{"compound": "gas-phase protolysis Ru(C2H5)Cp(CO)2 + PH3 → Ru(PH2)Cp(CO)2 + C2H6", "method": "ωB97M-V//ωB97X-D3(BJ)", "Eckart tunneling factor at the highest transition state (100 °C)": 1.8, "Eckart tunneling factor at the highest transition state (200 °C)": 1.4, "Eckart tunneling factor at the highest transition state (300 °C)": 1.3, "Eckart tunneling factor at the highest transition state (400 °C)": 1.2}
{"compound": "cubic ordered AlSb0.125As0.875", "space_group": "#216", "system": "Al-site Pd, ordered alloy, 16e site, 3 As + 1 Sb neighbours at a mean 2.49 Å", "method": "DD-RSH-CAM", "remark": "less sure for a partly filled d or f shell; a lower state may be missing", "transition level above valence band (+1/0) [eV]": 0.26, "transition level below conduction band (+1/0) [eV]": 1.52, "transition level above valence band (0/-1) [eV]": 0.96, "transition level below conduction band (0/-1) [eV]": 0.82}
{"compound": "W_Al substitutional defect at the coincidence-site interface of Al3Sc(111) and N-terminated WC-structured TaN(0001)", "system": "area per solute 0.87 nm², supercell with 1:4 surface cells, rotation angle 0°, in-plane strains in TaN of -1.6% and -1.6%", "method": "RPBE", "remark": "not checked against measurements; an idealized interface, with no sites tried inside the TaN; a lower, rearranged form isn't counted", "segregation energy from a substitutional site in bulk Al3Sc (negative if bound) (most stable site) [eV]": -0.21}
{"compound": "free-standing fluorite (Fm-3m) CeO2(100) slab with 6 cation layers", "system": "HCl uptake: 1 per 29 Å² per face", "method": "LDA on r2SCAN+rVV10 geometries", "remark": "not checked against measurements; sensitive to the arrangement of H", "magnitude of the difference between its faces' vacuum levels [eV]": 0.00}
{"compound": "CH2OH on the (111) surface of rhodium precovered with 3.0 PF3 species per nm²", "system": "simulation cell of 1.01 nm² in the surface plane", "method": "optB88-vdW//rev-vdW-DF2", "remark": "the same calculation in rev-vdW-DF2 missed its lab check on clean surfaces", "formation energy (against CH4(g), H2O(g) and H2(g)) [eV]": 0.73, "change in adsorption energy from the clean surface (positive if weaker) [eV]": -0.15}
{"compound": "interstitially incorporated Fe close to where the SiO2 film meets the Si(001) substrate in model 2", "system": "depth 1.5 Å in Si (interface 1), bonded to 4 O in charge state +2 and to 6 Si in charge state -2", "method": "DFT-HSE06", "remark": "one site in one model; the defect moves or rebonds away from this site; this method missed its lab check", "isotropic Fe-57 hyperfine coupling of the atom with the most spin (charge state 0) [MHz]": -23.1}
{"compound": "CH3CH2OH* → CH2CH2OH* + H* on Mo(110) precovered with 1.7 C6H6/nm²", "system": "simulation cell of 1.75 nm² in the surface plane", "method": "RPBE//rev-vdW-DF2", "remark": "not checked against measurements", "reaction energy (each species adsorbed separately) [eV]": -0.18}
{"compound": "wurtzite ZnO", "system": "complex formed by O-site N and Zn-site Na, charge +4, C1 symmetry, local vibrational mode: the 4th highest of 5 found about its light atoms, mostly of atoms other than the defect's N, in a phonon gap", "method": "DFT-r2SCAN", "remark": "further local modes may be missing", "share of the mode's kinetic energy (on an O 1.27 Å from the defect's N)": 0.35, "share of the mode's kinetic energy (on a Na 2.67 Å from the defect's N)": 0.27, "share of the mode's kinetic energy (on the defect's N)": 0.09, "share of the mode's kinetic energy (on a nearby O)": 0.07, "share of the mode's kinetic energy (on an O 1.25 Å from the defect's N)": 0.04}
{"compound": "monoclinic HfO2", "system": "complex formed by Hf-site Si and an interstitial Cu atom, q = +1", "method": "DFT-r2SCAN", "remark": "such values missed their lab check", "initial-state O 1s binding-energy shift from the perfect crystal (one atom 2.7 Å from the defect's centre) [eV]": 0.69, "initial-state O 1s binding-energy shift from the perfect crystal (one atom 3.0 Å from the defect's centre) [eV]": 0.58, "initial-state O 1s binding-energy shift from the perfect crystal (one atom 3.1 Å from the defect's centre) [eV]": 0.54, "initial-state O 1s binding-energy shift from the perfect crystal (one atom 3.9 Å from the defect's centre) [eV]": 0.07}
{"compound": "isolated Mn adatom at the B-type step (triangular microfacet) on Ru(0001)", "method": "DFT-PBEsol", "remark": "the same calculation in r2SCAN+rVV10 missed its lab check on metal adatoms", "adsorption energy at the step's foot, from the free atom (negative if bound) [eV]": -4.496}
{"compound": "slab model of the orthorhombic Pca21 ZrO2 (001) surface (free-standing, 6 cation layers)", "system": "c-axis polarization, (1×2) surface cell, passivated with 2 OH⁻ at the positive polar face and 2 H⁺ at the negative polar face, 1 Sn on Zr sites in a 53 Å² cell, dopants mid-film", "method": "PBEsol on r2SCAN+rVV10 geometries", "remark": "not checked against measurements", "solution energy (taking up rutile SnO2 and giving off monoclinic ZrO2) [eV per Sn]": 0.354}
{"compound": "clean α-Al2O3(0001) slab", "system": "intact adsorbed BH3, at a coverage of 0.73/nm²", "method": "r2SCAN on r2SCAN+rVV10 geometries", "shift of the vacuum level by the adsorbate (relative to the adsorbate-free surface) [eV]": 0.20}
{"compound": "unsupported (101) nanosheet comprising 6 cationic layers of t-ZrO2 (P42/nmc)", "system": "indexing cell 3.6 × 3.6 × 5.2 Å, 1×2 surface supercell, bare faces, 2 Al-for-Zr and 1 O vacancy per 91 Å² cell, centrally placed dopants", "method": "PBEsol on r2SCAN+rVV10 geometries", "remark": "not checked against measurements", "solution energy (taking up corundum and giving off monoclinic ZrO2) [eV per Al]": 0.891, "magnitude of the change on doping in the vacuum-level step [eV]": 0.24}
{"compound": "(0001)-oriented wurtzite Al0.67Sc0.33N between short-circuited titanium-terminated TiN(111) electrodes", "system": "8 cation planes thick, ordered alloy with zigzag chains of the rarer cation, rock-salt TiN strained to fit the film, single domain, with Mg in place of all the outermost cations at its top interface, polarized away from the top interface", "method": "RPBE on r2SCAN+rVV10 geometries", "remark": "not checked against measurements; the electrode is strained by up to 5.6%", "out-of-plane electric field in the film (negative if it opposes the polarization) [MV/cm]": 0.7}
{"compound": "diamond cubic Si", "space_group": "#227", "system": "complex formed by a substitutional Bi atom and an interstitial N atom, q = +1, S = 1/2, approximate Cs symmetry", "method": "PBEsol on HSE06 geometries", "remark": "sensitive to the k-mesh", "net spin on all the Bi atoms [electrons]": 0.05, "net spin on all the N atoms [electrons]": 0.02, "net spin on all the Si atoms [electrons]": 0.93}
{"compound": "single Co adatom at a densely packed step edge of Nb(110)", "method": "DFT-PBEsol", "remark": "functionals disagree on its spin", "distance to the nearest Nb atom (at the step's foot) [Å]": 2.29, "Bader charge (at the step's foot) [e]": -0.72, "magnitude of its Hirshfeld spin moment (at the step's foot) [μB]": 0.00}
{"compound": "polar orthorhombic (Pca21) Hf0.25Zr0.75O2 with Ga on 12.5% of the cation sites and compensating vacancies on 3.12% of the O sites", "system": "relaxed lattice parameters and positions (zero stress), one Zr21Hf7Ga4O62 SQS, no configurational averaging", "method": "DFT-r2SCAN", "remark": "not checked against measurements; the polar phase is strongly distorted", "mean optical permittivity": 4.77}
{"compound": "bare C54-phase TiSi2(001)", "system": "Si atom (bonded to 2 H and 2 N, and to Si and 2 Ti of the surface) of intact adsorbed SiH2(NHtBu)2, at a coverage of 0.64/nm²", "method": "PBEsol ΔSCF on r2SCAN+rVV10 geometries", "remark": "its lab check passed, but had no case like this; the thin slab distorts; the surface is metastable, as it has a lower form; at best metastable, as a reacted form is lower", "core-level Si 2p3/2 binding energy (from the Fermi level, calibrated to one measured line) [eV]": 101.24, "core-level Si 2p3/2 binding-energy shift (relative to the substrate's own line) [eV]": 2.08}
{"compound": "amorphous Ta2O5 with 4.7 OH/nm²", "system": "reaction O-Ti(NMe2)3* + H2O → O-Ti(NMe2)2(OH)* + HNMe2 (co-reactant's ligand exchange; following O-H* + Ti(NMe2)4 → O-Ti(NMe2)3* + HNMe2; the grafted Ti is bonded to two O and one OH of the surface), 1.27 nm² slab cell", "method": "ωB97M-V//r2SCAN+rVV10", "remark": "not checked against measurements; one patch of a glass that a learned potential made; other bonds change too", "reaction energy (from the separated reactants to the separated products) [eV]": -0.36, "reaction energy (from the separated reactants to the adsorbed products, before desorption) [eV]": -1.05, "desorption energy of the gaseous product [eV]": 0.69}
{"compound": "In-Ga-Zn oxide (amorphous, 2:1:3 metal atomic ratio)", "system": "O atom (bonded to 1 In, 1 Ga and 1 Zn; 2.81 Å from the defect) at interstitial H (charge +1; as a hydroxyl; nearest metals In at 2.7 Å, In at 2.8 Å, Zn at 2.8 Å, Zn at 2.8 Å and Ga at 3.1 Å)", "method": "LAK on r2SCAN geometries", "remark": "such values missed their lab check; a learned potential made the glass; includes a lasting rearrangement of the glass", "quadrupole coupling C_Q of ¹⁷O [MHz]": 5.04}
{"compound": "near-interface O interstitial in the o-Hf0.5Zr0.5O2(100)/a-SiO2 stack", "system": "d = 0.5 Å into a-SiO2 (interface 2), coordination 1 O + 1 Zr for charge 0 and 1 Hf + 1 Si + 1 Zr for charge -2", "method": "DFT-HSE06", "remark": "one site in one model; a metastable level; the defect moves or rebonds away from this site; this method missed its lab check; includes rebonding", "vertical level above valence band of orthorhombic Hf0.5Zr0.5O2 (charge -1 to -2) [eV]": 3.86, "relaxation energy after the vertical transition (charge -1 to -2) [eV]": 2.25, "vertical level above valence band of orthorhombic Hf0.5Zr0.5O2 (charge -2 to -1) [eV]": 0.16, "relaxation energy after the vertical transition (charge -2 to -1) [eV]": 1.46, "mass-weighted displacement ΔQ between the charge states (-1/-2) [amu^½ Å]": 6.2}
{"compound": "SiC", "space_group": "P63mc", "system": "recoiling C atom, 4H polytype, on one of the polytype's inequivalent sites, bonded to 4 Si, 192-atom cell at 0 K, kicked about 3° off the line of one of its bonds, away from that neighbour, 68° from pointing at a bonded neighbour, 112° from the c axis, on a line that passes 1.6 Å from the Si atom 3.2 Å ahead, one trajectory after a recoil of 22.6 eV", "method": "PBEsol on r2SCAN geometries", "remark": "not checked against measurements", "energy stored in the relaxed damage [eV]": 10.84}
{"compound": "m-ZrO2", "system": "complex formed by Zr-site Ge and Zr-site Y, q = -1", "method": "DFT-r2SCAN", "Bader charge of O (one atom 0.8 Å from the defect's centre) [e]": -1.33, "Bader charge of O (one atom 2.2 Å from the defect's centre) [e]": -1.31, "Bader charge of O (one atom 2.4 Å from the defect's centre) [e]": -1.31, "Bader charge of O (one atom 2.5 Å from the defect's centre) [e]": -1.38, "Bader charge of Zr (one atom 2.9 Å from the defect's centre) [e]": 2.65, "Bader charge of O (mean over 2 atoms 3.0 Å from the defect's centre) [e]": -1.35}
{"compound": "clean Ge(100)-p(2×2) surface with asymmetric dimers", "system": "N atom (in C6H18N3Sn; bonded to 2 C and Sn) of reacted Sn(NMe2)4 (split into C6H18N3Sn (on Ge) and C2H6N (on Ge)), at a coverage of 0.78/nm²", "method": "PBEsol ΔSCF on r2SCAN+rVV10 geometries", "remark": "its lab check passed, but had no case like this; other products may be lower", "core-level N 1s binding energy (from the vacuum level of the adsorbate-free surface, calibrated to one measured line) [eV]": 402.75}